Computed values

Task: estimate the OFR2 result for CoAuIn (Imma).
Answer: mean atomic volume 18 Å³/atom

Q: What does r2SCAN+D3(BJ) give for HfZrPtTe6 (P3m1)?
A: The computed E_gap is 0.0 eV.

Q: What does HSE06 give for Cs2Sn2Cl5I (Amm2)?
A: The computed E_gap is 1.9 eV.

Task: estimate the sX-LDA result for BaCu3O4 (Cmmm) (+4.5% uniaxial strain along [001], other dimensions held) (remark: doubtful).
Answer: computed E_gap 2.8 eV